Calculated properties

When Mg$_4$ZrAg in P4/mmm is calculated with r2SCAN, the ΔH$_f$ is -0.1 eV/atom.
We ran r2SCAN on MgPb$_5$SSe$_5$ in P2/m (under biaxial strain of +4.5% in the (001) plane) (remark: without LO-TO splitting) and found that its highest-frequency Γ mode without LO–TO splitting is 206 cm^-1.